Relaxed structures from a DFT study of these cases:
- an O vacancy with added 2 H near the interface of amorphous Al2O3 on amorphous SiO2
- an O vacancy near the interface of amorphous Al2O3 on amorphous SiO2

They can include metastable forms and reference structures, such as a clean host or a free molecule. Learned potentials proposed many of the starting structures, and made any amorphous part.

A periodic cell (Al52H2O147Si35), relaxed in r2SCAN:
236
Lattice="11 0 0 0 11 0 0 0 24.3453" pbc="T T T"
Al 2.393 8.425 0.039
Al 5.35 1.006 0.13
Al 2.496 2.916 0.133
O 2.885 6.351 0.203
O 1.038 1.962 0.348
Si 7.128 7.434 0.257
O 4.196 8.715 0.349
Si 8.896 5.169 0.426
O 4.072 2.167 0.498
Al 5.998 4.833 0.593
O 2.389 10.311 0.576
Al 0.879 0.223 0.739
Al 10.512 2.819 0.842
O 7.648 4.359 1.147
O 9.443 1.538 1.169
O 6.066 6.56 1.185
Al 9.85 7.769 1.249
O 8.095 8.327 1.253
Al 3.836 10.023 1.602
O 5.145 0.196 1.731
O 9.532 6.05 1.668
O 1.876 8.02 1.689
O 2.631 3.703 1.757
Al 2.386 6.338 1.94
O 5.431 4.118 2.076
Al 4.167 2.959 2.172
O 10.909 3.544 2.402
O 0.625 10.875 2.488
Al 8.513 1.283 2.567
O 10.527 8.539 2.611
O 7.508 10.847 2.788
O 1.173 5.547 2.917
Al 5.433 6.793 2.929
Al 7.424 9.103 2.85
Al 1.264 9.202 2.876
Al 7.131 4.123 3.013
Al 10.308 5.146 3.007
O 5.809 8.479 2.958
O 7.087 2.284 3.096
Al 1.515 3.71 3.185
O 3.684 6.459 3.198
O 3.067 9.895 3.169
Al 5.933 0.874 3.253
O 4.413 1.996 3.618
O 8.755 4.389 3.717
Al 0.322 0.887 3.901
O 1.644 2.026 3.903
O 6.351 5.613 3.93
O 9.611 1.391 3.962
O 8.408 8.375 4.09
Al 10.221 7.989 4.345
O 2.778 4.098 4.409
O 10.2 6.259 4.354
O 1.006 8.534 4.503
Al 3.875 10.298 4.673
O 5.56 10.843 4.669
Al 3.051 5.771 4.806
Al 3.158 2.358 4.975
Al 9.418 2.402 5.412
O 10.855 3.405 5.414
Al 9.181 5.189 5.396
O 0.263 10.896 5.419
O 3.007 0.547 5.584
O 3.579 8.802 5.583
Al 6.243 5.938 5.764
Al 7.928 8.196 5.811
O 4.412 5.745 5.867
O 8.016 6.373 6
Al 1.896 8.332 5.96
O 8.396 3.662 6.11
O 6.136 7.733 6.131
O 7.997 10.035 6.096
Al 6.53 0.032 6.207
O 2.009 6.597 6.163
O 9.877 8.362 6.188
Al 9.719 10.416 6.417
Al 1.601 0.171 6.558
O 6.589 1.671 6.591
O 3.512 2.988 6.648
O 9.526 1.233 6.713
O 10.352 5.522 6.794
Al 4.757 8.518 6.846
O 6.105 4.601 7.028
Al 0.014 3.945 7.056
Al 7.109 3.173 7.172
O 5.622 9.99 7.233
Al 4.344 4.551 7.296
O 1.693 9.53 7.308
O 1.267 1.482 7.667
O 1.571 4.25 7.74
Al 9.922 6.931 7.731
Al 1.851 5.971 7.895
Al 2.561 2.8 8.247
O 10.142 10.477 8.164
Al 10.516 1.311 8.308
O 10.133 3.103 8.373
O 3.545 5.856 8.423
O 8.781 8.118 8.513
O 4.003 8.726 8.459
O 0.553 7.018 8.595
O 8.743 5.694 8.785
O 4.279 3.52 8.911
Al 2.446 9.398 8.949
O 7.342 3.309 8.983
Al 5.728 9.615 8.972
Al 8.956 9.712 9.205
Al 8.981 4.034 9.343
O 7.346 10.389 9.305
Al 7.776 7.002 9.422
O 5.115 0.213 9.609
O 6.247 7.917 9.614
Al 5.782 3.655 9.838
O 2.456 10.928 9.81
O 1.935 2.696 9.934
O 10.82 1.005 10.157
Al 3.665 5.458 10.244
O 1.764 5.465 10.307
O 5.531 5.29 10.445
O 1.973 8.37 10.379
Al 6.685 0.672 10.47
Al 0.815 6.976 10.48
Al 1.572 1.18 10.761
O 9.511 9.851 10.827
O 8.294 1.232 10.934
O 9.777 4.077 10.891
Al 4.071 10.781 10.941
O 5.897 2.427 11.127
O 10.221 7.258 11.069
Si 9.643 0.396 11.198
O 7.737 6.684 11.161
O 4.03 7.022 11.193
Al 5.878 6.977 11.224
Al 1.516 3.871 11.26
Si 3.348 8.511 11.427
O 3.321 4.13 11.682
O 5.806 10.887 11.885
O 3.061 0.754 12.044
Si 9.045 7.023 12.122
O 0.965 2.215 12.175
O 7.585 4.001 12.28
Si 9.188 4.224 12.387
O 1.404 7.026 12.536
Si 6.414 2.986 12.613
O 10.17 0.542 12.721
O 0.819 4.598 12.715
O 6.007 7.857 12.764
H 2.939 8.698 12.847
O 9.335 5.706 13.014
H 1.244 7.876 12.962
O 8.6 8.183 13.155
Si 10.79 1.931 13.296
Si 3.688 3.987 13.271
Si 6.101 0.224 13.449
O 9.691 3.084 13.385
O 5.296 3.901 13.361
O 6.806 1.692 13.505
Si 1.456 5.734 13.598
Si 3.241 0.997 13.662
Si 7.11 8.43 13.79
O 3.143 2.594 13.926
O 2.978 5.259 14.017
O 4.651 0.38 14.148
O 6.972 10.043 14.075
O 2.135 0.139 14.46
O 0.18 1.712 14.842
O 0.628 6.285 14.839
O 7.021 7.75 15.258
Si 1.077 0.611 15.597
O 0.243 10.366 16.156
Si 10.941 6.489 16.273
O 10.343 7.985 16.435
O 9.75 5.42 16.507
O 1.865 1.302 16.8
Si 6.828 7.851 16.855
O 5.361 7.269 17.226
Si 10.665 9.339 17.263
O 7.033 9.428 17.314
O 1.103 6.276 17.357
O 8.122 1.194 17.616
O 7.769 6.755 17.591
O 1.696 3.727 17.681
Si 8.79 5.531 17.817
O 3.152 8.28 17.897
O 8.136 4.032 18.01
O 9.402 9.969 18.022
Si 1.869 2.196 18.125
Si 7.926 10.592 18.078
Si 1.838 5.21 18.301
O 3.396 5.663 18.31
Si 4.187 7.092 18.292
O 0.681 9 18.457
Si 7.976 2.521 18.615
O 3.291 1.992 18.877
O 9.714 6.075 19.043
Si 2.185 8.976 18.982
O 0.735 1.662 19.177
O 6.491 2.279 19.249
O 2.657 10.482 19.212
O 7.268 10.763 19.564
O 1.075 5.175 19.738
O 4.703 7.279 19.834
Si 3.322 0.753 19.925
O 9.035 2.416 19.864
Si 6.322 0.945 20.177
O 4.822 0.393 20.27
Si 10.645 5.708 20.323
O 2.319 8.107 20.343
Si 0.773 1.367 20.791
O 9.676 4.682 21.106
Si 3.658 7.529 21.061
O 2.349 1.151 21.183
Si 9.587 3.105 21.24
O 10.885 0.12 21.276
O 0.005 6.786 21.433
O 0.11 2.627 21.541
O 6.645 1.355 21.674
O 3.375 6.202 21.921
O 4.304 8.642 22.038
O 9.928 8.94 22.123
O 8.636 2.75 22.488
Si 10.075 10.482 22.545
Si 0.026 7.856 22.63
O 8.617 0.134 22.77
Si 7.722 1.469 22.857
O 1.535 8.36 22.912
O 2.495 4.077 23.241
Si 3.433 5.374 23.308
Si 5.058 9.16 23.339
O 5.129 10.733 23.357
O 6.47 8.375 23.505
O 4.966 4.922 23.602
O 8.008 6.25 23.889
O 10.839 10.512 23.949
O 10.515 7.367 24.083
O 6.884 1.727 24.208
O 10.009 4.196 24.226

A periodic cell (Al52H2O147Si35, charge -1, net moment 1 μB), relaxed in r2SCAN:
236
Lattice="11 0 0 0 11 0 0 0 24.3453" pbc="T T T"
Al 2.337 8.722 0.021
Al 5.34 0.993 0.15
Al 2.508 2.921 0.133
Si 7.118 7.429 0.194
O 2.972 6.157 0.267
O 4.161 8.677 0.251
O 1.027 1.997 0.357
Si 8.896 5.185 0.429
O 4.085 2.178 0.512
Al 5.995 4.814 0.584
O 2.508 10.406 0.649
Al 0.967 0.274 0.798
Al 10.504 2.845 0.869
O 6.06 6.565 1.134
O 9.417 1.577 1.183
O 7.647 4.38 1.155
Al 9.83 7.799 1.216
O 8.061 8.359 1.183
O 1.844 8.066 1.599
O 9.515 6.085 1.667
Al 4.104 9.804 1.748
O 5.177 0.216 1.761
O 2.608 3.676 1.766
Al 2.354 6.38 1.885
O 5.412 4.143 2.08
Al 4.155 2.967 2.182
O 10.878 3.595 2.423
O 0.643 10.914 2.519
Al 8.495 1.33 2.589
O 5.611 8.629 2.646
O 10.491 8.596 2.573
Al 7.33 9.165 2.746
Al 5.367 6.854 2.836
O 7.491 10.893 2.807
O 1.159 5.597 2.909
Al 1.276 9.229 2.861
Al 7.109 4.181 3.018
Al 10.285 5.204 3.034
O 7.07 2.334 3.114
Al 1.499 3.746 3.182
O 3.638 6.542 3.161
O 3.074 9.865 3.179
Al 5.914 0.923 3.307
O 4.4 2.033 3.648
O 8.722 4.454 3.736
Al 0.316 0.923 3.941
O 1.626 2.073 3.911
O 6.324 5.739 3.862
O 9.599 1.43 3.974
O 8.226 8.351 3.978
Al 10.158 8.07 4.291
O 2.748 4.148 4.409
O 10.161 6.329 4.373
O 0.985 8.562 4.468
Al 3.798 10.349 4.696
O 5.499 10.829 4.679
Al 2.987 5.84 4.766
Al 3.127 2.414 4.997
Al 9.384 2.434 5.433
Al 9.123 5.26 5.423
O 0.255 10.956 5.449
O 10.835 3.402 5.48
O 2.97 0.611 5.607
O 3.512 8.854 5.598
Al 6.189 6.028 5.717
Al 7.888 8.274 5.749
O 4.38 5.79 5.78
O 7.948 6.446 5.987
Al 1.818 8.383 5.97
O 9.776 8.618 5.973
O 8.365 3.701 6.126
O 1.942 6.635 6.122
O 6.071 7.838 6.062
O 7.865 10.095 6.113
Al 6.41 0.069 6.268
Al 9.63 10.446 6.385
O 6.505 1.741 6.462
Al 1.577 0.203 6.603
O 9.474 1.262 6.726
O 3.502 3.045 6.675
O 10.263 5.517 6.831
Al 4.704 8.585 6.841
O 6.071 4.665 6.976
Al 7.033 3.207 7.145
Al 10.923 3.925 7.138
Al 4.32 4.637 7.255
O 1.69 9.568 7.343
O 5.499 10.077 7.366
O 1.208 1.525 7.68
O 1.507 4.282 7.748
Al 1.844 5.997 7.849
Al 9.887 6.646 8.08
O 9.968 10.469 8.165
Al 10.462 1.273 8.334
Al 2.513 2.868 8.253
O 3.559 6.002 8.268
O 10.087 3.067 8.507
O 4.006 8.623 8.475
O 8.758 7.981 8.568
O 0.532 6.878 8.65
O 7.207 3.206 8.941
O 8.709 5.516 8.908
O 4.113 3.763 8.978
Al 2.5 9.402 9.014
Al 5.629 9.396 9.092
Al 8.81 9.645 9.196
O 7.162 10.346 9.349
Al 8.807 3.818 9.507
Al 7.719 6.841 9.467
O 6.236 7.768 9.64
O 2.742 0.06 9.663
O 5.283 1.463 9.683
O 1.941 2.694 9.942
Al 5.631 3.376 9.93
Al 3.795 5.481 10.035
O 0.012 0.808 10.13
Al 6.857 0.881 10.338
O 1.966 5.468 10.288
O 1.846 8.496 10.277
O 5.605 5.222 10.375
O 8.543 1.311 10.483
Al 0.988 7.035 10.508
Al 4.305 0.297 10.617
Al 1.676 1.156 10.757
O 9.382 9.832 10.815
Si 9.721 0.362 11.082
O 9.285 3.974 11.14
O 10.361 7.184 11.105
O 7.817 6.637 11.214
Al 1.693 3.894 11.262
Al 5.928 6.849 11.271
O 4.106 6.897 11.304
O 6.298 2.783 11.464
O 5.928 0.101 11.729
O 3.397 3.918 11.836
O 3.148 0.735 11.956
Si 9.159 7.023 12.131
O 1.012 2.174 12.187
H 3.372 9.189 12.246
O 0.801 4.729 12.524
Si 3.354 7.748 12.507
O 10.018 0.647 12.636
O 1.831 7.078 12.561
Si 9.138 4.279 12.704
O 6.081 7.851 12.722
Si 6.474 3.122 13.026
O 9.47 5.796 13.12
O 8.683 8.213 13.12
O 7.619 4.19 13.248
Si 10.82 1.909 13.282
Si 6.16 0.243 13.354
Si 3.63 3.825 13.436
Si 1.471 5.761 13.521
Si 3.274 0.843 13.603
O 9.908 3.177 13.572
O 6.818 1.677 13.709
O 5.207 3.856 13.726
Si 7.19 8.439 13.726
H 3.877 7.467 13.85
O 7.046 10.05 13.927
O 4.688 0.203 14.014
O 3.122 2.391 14.038
O 2.824 5.054 14.144
O 2.191 10.947 14.398
O 0.576 6.329 14.719
O 0.203 1.492 14.79
O 7.054 7.782 15.207
Si 1.152 0.454 15.541
Si 10.942 6.437 16.178
O 0.361 10.213 16.163
O 9.761 5.36 16.453
O 10.318 7.906 16.462
O 1.901 1.214 16.742
Si 6.849 7.836 16.8
O 1.136 6.182 17.225
O 5.375 7.272 17.185
Si 10.695 9.253 17.267
O 7.07 9.406 17.279
O 7.772 6.716 17.526
O 8.146 1.173 17.591
O 1.722 3.651 17.667
Si 8.805 5.504 17.761
O 3.151 8.235 17.884
O 8.146 4.008 17.986
O 9.446 9.959 17.983
Si 7.963 10.567 18.038
Si 1.902 2.108 18.067
Si 1.856 5.16 18.223
O 3.416 5.618 18.241
Si 4.203 7.051 18.248
O 0.677 8.909 18.495
Si 8.003 2.497 18.59
O 3.329 1.9 18.81
O 9.721 6.064 18.99
Si 2.191 8.908 18.99
O 0.776 1.585 19.143
O 2.676 10.407 19.246
O 6.53 2.244 19.252
O 7.305 10.718 19.524
O 1.09 5.196 19.665
O 9.077 2.4 19.827
O 4.718 7.211 19.796
Si 3.358 0.702 19.902
Si 6.37 0.894 20.16
O 4.862 0.362 20.257
Si 10.662 5.714 20.269
O 2.334 8.02 20.334
Si 0.821 1.357 20.769
Si 3.695 7.487 21.04
O 9.71 4.677 21.061
O 2.399 1.15 21.153
Si 9.618 3.099 21.202
O 10.95 0.125 21.324
O -0.001 6.8 21.391
O 0.149 2.634 21.483
O 6.737 1.246 21.657
O 4.328 8.68 21.934
O 3.439 6.2 21.956
O 9.962 8.966 22.156
O 8.658 2.748 22.448
Si 0.041 7.841 22.617
Si 10.158 10.495 22.607
O 8.719 0.165 22.882
Si 7.763 1.463 22.868
O 1.552 8.352 22.902
O 2.564 4.006 23.174
Si 3.493 5.311 23.312
Si 5.048 9.152 23.272
O 6.452 8.345 23.429
O 5.156 10.72 23.36
O 5.043 4.853 23.538
O 8.021 6.248 23.861
O 10.97 10.489 23.994
O 10.516 7.351 24.065
O 6.87 1.736 24.179
O 10.004 4.209 24.23

A periodic cell (Al52H2O147Si35, charge +1, net moment 1 μB), relaxed in r2SCAN:
236
Lattice="11 0 0 0 11 0 0 0 24.3453" pbc="T T T"
Al 2.391 8.398 0.023
Al 5.356 0.997 0.124
Al 2.508 2.907 0.128
O 2.882 6.34 0.177
Si 7.133 7.407 0.229
O 1.057 1.949 0.368
Si 8.915 5.149 0.401
O 4.198 8.696 0.352
O 4.077 2.154 0.506
Al 6.017 4.803 0.57
O 2.382 10.286 0.591
Al 0.883 0.212 0.751
Al 10.529 2.806 0.84
O 7.67 4.343 1.14
O 9.455 1.536 1.182
O 6.079 6.534 1.166
Al 9.857 7.76 1.202
O 8.097 8.304 1.229
O 9.557 6.037 1.641
Al 3.839 10.005 1.596
O 5.143 0.185 1.732
O 1.868 7.985 1.678
O 2.65 3.714 1.756
Al 2.395 6.304 1.91
O 5.453 4.102 2.071
Al 4.181 2.948 2.169
O 10.931 3.545 2.399
O 0.623 10.859 2.502
Al 8.516 1.26 2.564
O 10.518 8.525 2.578
Al 7.421 9.087 2.808
Al 1.261 9.185 2.847
O 7.502 10.83 2.776
Al 5.452 6.767 2.897
Al 7.148 4.1 2.987
Al 10.333 5.149 2.984
O 1.212 5.539 2.965
O 5.815 8.455 2.955
O 7.097 2.265 3.105
Al 5.935 0.857 3.245
Al 1.533 3.679 3.182
O 3.706 6.427 3.156
O 3.073 9.863 3.17
O 4.424 1.989 3.626
O 8.775 4.372 3.698
Al 0.325 0.872 3.912
O 1.666 1.989 3.885
O 6.384 5.607 3.926
O 9.602 1.345 3.973
O 8.394 8.384 4.077
O 10.172 6.266 4.326
Al 10.2 7.995 4.304
O 2.776 4.058 4.431
O 0.972 8.561 4.493
Al 3.036 5.751 4.732
Al 3.87 10.283 4.668
O 5.555 10.833 4.673
Al 3.163 2.333 4.979
Al 9.135 5.186 5.339
Al 9.415 2.357 5.414
O 10.898 3.268 5.441
O 0.251 10.898 5.458
O 3.005 0.529 5.602
O 3.558 8.8 5.61
Al 6.224 5.93 5.746
O 4.401 5.708 5.807
Al 7.886 8.211 5.779
Al 1.869 8.329 5.935
O 8.017 6.387 6.027
O 8.39 3.641 6.078
O 1.987 6.585 6.078
O 6.108 7.718 6.144
O 7.978 10.028 6.114
Al 6.509 0.028 6.208
O 9.852 8.342 6.178
Al 9.702 10.409 6.439
Al 1.6 0.155 6.575
O 6.554 1.657 6.641
O 3.516 2.957 6.696
O 10.322 5.468 6.72
O 9.488 1.215 6.751
Al 4.729 8.504 6.87
Al 10.978 3.906 7.037
O 6.094 4.592 7.027
Al 7.113 3.166 7.158
Al 4.327 4.55 7.244
O 5.604 9.977 7.237
O 1.685 9.506 7.338
Al 9.824 6.917 7.572
O 1.28 1.423 7.742
O 1.537 4.225 7.722
Al 1.832 5.944 7.766
O 10.128 10.463 8.197
Al 10.5 1.293 8.329
Al 2.514 2.799 8.265
O 3.523 5.891 8.314
O 10.133 3.087 8.393
O 0.482 6.965 8.441
O 8.786 8.11 8.521
O 4.001 8.751 8.527
O 8.734 5.679 8.746
O 7.353 3.297 8.973
O 4.227 3.64 8.988
Al 2.42 9.361 8.975
Al 5.72 9.593 8.961
Al 8.938 9.698 9.234
Al 8.986 4.035 9.348
O 7.313 10.37 9.339
Al 7.76 6.984 9.38
O 5.054 0.149 9.637
O 6.232 7.903 9.583
Al 5.817 3.657 9.827
O 1.948 2.678 9.982
O 2.448 10.806 10.012
Al 3.701 5.339 10.1
O 10.802 1.012 10.203
O 1.772 5.45 10.212
Al 0.668 6.844 10.211
O 1.873 8.226 10.312
O 5.587 5.294 10.411
Al 6.644 0.641 10.484
Al 1.509 1.212 10.858
O 8.242 1.219 10.937
O 9.796 4.141 10.896
O 9.489 9.866 10.861
Al 4.01 10.961 11.005
O 5.855 2.383 11.09
O 7.781 6.736 11.12
O 4.028 6.964 11.071
Si 9.602 0.415 11.232
Al 5.886 6.972 11.189
O 10.335 7.245 11.185
Al 1.523 3.946 11.304
Si 2.907 7.988 11.608
O 3.328 4.156 11.704
O 5.652 10.855 11.91
O 3.003 0.821 12.142
Si 9.057 7.061 12.134
O 0.923 2.35 12.229
O 7.581 3.942 12.181
H 0.641 9.6 12.192
Si 9.157 4.277 12.381
Si 6.409 2.949 12.575
O 0.913 4.956 12.627
O 10.104 0.653 12.746
O 5.981 7.83 12.731
H 1.078 9.873 12.731
O 2.062 7.371 12.804
O 9.232 5.739 13.037
O 8.574 8.236 13.123
O 5.319 3.866 13.34
Si 3.712 4.017 13.297
O 6.798 1.643 13.445
Si 10.748 2.015 13.35
O 9.705 3.212 13.431
Si 6.034 0.209 13.478
Si 1.651 5.97 13.606
Si 3.205 1.062 13.771
Si 7.08 8.409 13.771
O 3.129 2.656 13.988
O 3.075 5.286 14.082
O 6.905 10.018 14.052
O 4.62 0.428 14.216
O 2.099 0.193 14.534
O 0.676 6.448 14.77
O 0.138 1.755 14.881
O 7.005 7.724 15.223
Si 1.011 0.646 15.662
Si 10.972 6.536 16.213
O 0.169 10.398 16.177
O 9.806 5.429 16.427
O 10.316 8.001 16.438
Si 6.86 7.838 16.832
O 1.795 1.325 16.865
O 5.389 7.299 17.224
O 1.143 6.307 17.286
Si 10.656 9.335 17.288
O 7.096 9.415 17.269
O 7.792 6.712 17.521
O 8.164 1.172 17.616
O 1.728 3.769 17.668
Si 8.838 5.506 17.741
O 8.197 4 17.944
O 3.223 8.374 17.927
O 9.422 9.945 18.108
Si 7.948 10.576 18.087
Si 1.861 2.253 18.168
Si 1.866 5.263 18.263
O 3.418 5.724 18.281
Si 4.221 7.144 18.296
O 0.719 8.979 18.43
Si 8.008 2.511 18.598
O 3.294 2.016 18.881
O 9.745 6.061 18.971
Si 2.203 9.009 19.004
O 6.516 2.275 19.224
O 0.735 1.774 19.251
O 2.58 10.53 19.3
O 7.245 10.747 19.547
O 1.112 5.238 19.705
O 4.737 7.29 19.842
O 9.042 2.43 19.868
Si 3.313 0.798 19.955
O 4.814 0.4 20.245
Si 6.318 0.945 20.154
Si 10.666 5.743 20.269
O 2.336 8.097 20.336
Si 0.79 1.414 20.851
O 9.728 4.71 21.072
Si 3.671 7.518 21.053
O 2.379 1.255 21.225
Si 9.561 3.145 21.245
O 10.989 0.096 21.305
O 10.98 6.86 21.356
O 0.039 2.6 21.645
O 6.628 1.332 21.662
O 3.387 6.184 21.902
O 4.285 8.631 22.051
O 9.895 8.978 22.143
O 8.52 2.882 22.45
Si 0.004 7.877 22.595
Si 10.106 10.516 22.552
O 8.694 0.268 22.736
Si 7.708 1.534 22.827
O 1.513 8.367 22.907
O 2.495 4.062 23.233
Si 3.438 5.356 23.286
Si 5.057 9.144 23.339
O 5.132 10.715 23.366
O 6.469 8.354 23.489
O 4.966 4.897 23.597
O 8.008 6.217 23.867
O 10.496 7.332 24.034
O 10.825 10.497 23.984
O 6.877 1.744 24.195
O 10.029 4.173 24.215

A periodic cell (Al52H2O147Si35, charge +1, net moment 1 μB), relaxed in r2SCAN:
236
Lattice="11 0 0 0 11 0 0 0 24.3453" pbc="T T T"
Al 2.396 8.402 0.026
Al 5.359 0.997 0.125
Al 2.511 2.909 0.129
O 2.888 6.341 0.183
Si 7.136 7.414 0.232
O 4.2 8.702 0.345
O 1.057 1.953 0.355
Si 8.914 5.154 0.408
O 4.083 2.159 0.502
Al 6.016 4.811 0.577
O 2.383 10.29 0.581
Al 0.881 0.215 0.737
Al 10.531 2.811 0.836
O 7.668 4.346 1.14
O 9.46 1.535 1.169
O 6.083 6.54 1.171
Al 9.859 7.759 1.212
O 8.101 8.311 1.229
O 9.553 6.039 1.65
Al 3.838 10.011 1.591
O 5.145 0.187 1.73
O 1.878 7.994 1.681
O 2.649 3.708 1.757
Al 2.398 6.313 1.917
O 5.452 4.109 2.074
Al 4.183 2.951 2.17
O 10.931 3.544 2.397
O 0.625 10.868 2.49
Al 8.52 1.266 2.554
O 10.525 8.53 2.58
Al 7.427 9.093 2.811
Al 1.264 9.195 2.847
O 7.508 10.835 2.771
Al 5.455 6.775 2.904
Al 7.147 4.106 2.993
Al 10.332 5.146 2.99
O 1.208 5.54 2.953
O 5.819 8.463 2.953
O 7.1 2.27 3.099
Al 5.941 0.861 3.243
Al 1.533 3.687 3.184
O 3.708 6.436 3.165
O 3.071 9.88 3.164
O 4.426 1.99 3.624
O 8.774 4.374 3.704
Al 0.328 0.878 3.902
O 1.663 2.002 3.899
O 6.38 5.608 3.932
O 9.608 1.361 3.96
O 8.403 8.381 4.072
O 10.184 6.264 4.331
Al 10.209 7.994 4.308
O 2.787 4.07 4.426
O 0.981 8.562 4.49
Al 3.052 5.758 4.746
Al 3.874 10.299 4.66
O 5.561 10.838 4.67
Al 3.171 2.343 4.981
Al 9.409 2.382 5.395
O 10.876 3.328 5.417
Al 9.154 5.188 5.352
O 0.258 10.9 5.441
O 3.013 0.54 5.6
O 3.57 8.811 5.59
O 4.406 5.728 5.833
Al 6.236 5.936 5.754
Al 7.9 8.214 5.777
Al 1.885 8.34 5.93
O 8.026 6.389 6.028
O 8.389 3.656 6.087
O 1.995 6.596 6.08
O 6.123 7.728 6.126
O 7.988 10.039 6.093
Al 6.518 0.036 6.205
O 9.856 8.345 6.178
Al 9.707 10.425 6.417
Al 1.603 0.161 6.566
O 6.565 1.669 6.622
O 9.503 1.233 6.724
O 3.525 2.976 6.69
O 10.334 5.487 6.743
Al 4.749 8.521 6.847
Al 10.983 3.917 7.035
O 6.098 4.606 7.044
Al 7.11 3.174 7.162
O 5.628 9.982 7.239
Al 4.33 4.569 7.271
O 1.687 9.512 7.325
Al 9.827 6.929 7.591
O 1.272 1.45 7.705
O 1.542 4.239 7.719
Al 1.827 5.961 7.764
Al 2.523 2.806 8.247
O 10.12 10.473 8.173
Al 10.502 1.301 8.309
O 10.132 3.093 8.384
O 3.503 5.899 8.356
O 0.497 6.993 8.465
O 8.768 8.109 8.517
O 4.004 8.743 8.479
O 8.729 5.687 8.762
O 7.351 3.299 8.979
O 4.229 3.641 8.986
Al 2.437 9.363 8.963
Al 5.705 9.615 8.975
Al 8.936 9.701 9.211
Al 8.986 4.038 9.343
O 7.321 10.368 9.342
Al 7.744 6.989 9.395
O 5.093 0.24 9.589
O 6.212 7.903 9.62
Al 5.809 3.668 9.831
O 2.449 10.848 9.924
O 1.94 2.685 9.952
Al 3.674 5.358 10.149
O 10.815 1.001 10.173
Al 0.711 6.89 10.234
O 1.752 5.452 10.267
O 5.566 5.306 10.425
O 1.921 8.257 10.357
Al 6.673 0.669 10.47
Al 1.538 1.194 10.799
O 9.52 9.832 10.829
O 9.802 4.12 10.891
Al 4.049 10.91 10.938
O 8.283 1.201 10.962
H 4.12 9.213 10.967
O 5.881 2.411 11.101
O 7.792 6.729 11.136
Si 9.641 0.376 11.211
O 3.974 6.9 11.243
Al 5.867 6.969 11.22
O 10.378 7.232 11.238
Al 1.505 3.907 11.277
Si 3.031 8.168 11.637
O 3.309 4.116 11.705
O 5.723 10.894 11.88
O 3.022 0.753 12.094
Si 9.07 7.029 12.146
O 0.951 2.306 12.196
O 7.587 3.96 12.211
Si 9.173 4.239 12.379
Si 6.419 2.957 12.588
O 10.204 0.556 12.719
O 0.872 4.838 12.661
O 6.005 7.834 12.754
O 1.908 7.33 12.854
O 9.268 5.7 13.044
O 8.608 8.197 13.156
Si 10.785 1.954 13.315
O 5.317 3.873 13.345
Si 3.711 3.953 13.282
H 1.352 8.008 13.273
Si 6.071 0.207 13.449
O 9.706 3.123 13.387
O 6.8 1.663 13.477
Si 3.226 0.983 13.718
Si 1.587 5.799 13.672
Si 7.109 8.413 13.783
O 3.149 2.582 13.959
O 6.96 10.028 14.035
O 3.048 5.218 14.087
O 4.639 0.362 14.178
O 2.11 0.125 14.492
O 0.645 6.39 14.803
O 0.179 1.729 14.852
O 7.017 7.743 15.246
Si 1.049 0.616 15.63
O 0.197 10.379 16.168
Si 10.944 6.512 16.262
O 10.33 7.996 16.439
O 9.769 5.423 16.46
O 1.847 1.302 16.821
Si 6.84 7.844 16.849
O 5.371 7.277 17.216
O 1.129 6.274 17.309
Si 10.655 9.339 17.287
O 7.059 9.42 17.299
O 8.137 1.179 17.616
O 7.779 6.732 17.558
O 1.716 3.736 17.662
Si 8.806 5.512 17.781
O 3.178 8.309 17.901
O 8.161 4.011 17.974
Si 1.872 2.213 18.14
O 9.406 9.954 18.073
Si 7.93 10.584 18.092
Si 1.857 5.22 18.28
O 3.409 5.681 18.29
Si 4.203 7.108 18.29
O 0.699 8.985 18.446
Si 7.986 2.511 18.608
O 3.297 1.998 18.877
O 9.737 6.062 18.995
Si 2.197 8.985 18.989
O 0.736 1.704 19.199
O 6.498 2.275 19.238
O 2.63 10.498 19.239
O 7.256 10.756 19.565
O 1.092 5.191 19.713
O 4.721 7.281 19.83
Si 3.319 0.767 19.938
O 9.037 2.42 19.863
Si 6.317 0.946 20.174
O 4.818 0.392 20.266
Si 10.657 5.718 20.291
O 2.332 8.096 20.336
Si 0.778 1.383 20.81
O 9.695 4.695 21.082
Si 3.67 7.52 21.053
O 2.358 1.189 21.196
Si 9.575 3.122 21.239
O 10.924 0.106 21.277
O 0.002 6.817 21.385
O 0.081 2.616 21.578
O 6.633 1.353 21.674
O 3.389 6.188 21.906
O 4.299 8.635 22.037
O 9.916 8.95 22.126
O 8.588 2.808 22.473
Si 10.087 10.491 22.541
Si 0.022 7.86 22.604
O 8.648 0.186 22.749
Si 7.719 1.496 22.845
O 1.53 8.358 22.903
O 2.502 4.064 23.233
Si 3.442 5.359 23.291
Si 5.061 9.148 23.334
O 5.136 10.72 23.36
O 6.472 8.357 23.489
O 4.972 4.904 23.597
O 8.015 6.226 23.871
O 10.514 7.339 24.049
O 10.834 10.503 23.956
O 6.889 1.728 24.208
O 10.03 4.182 24.216
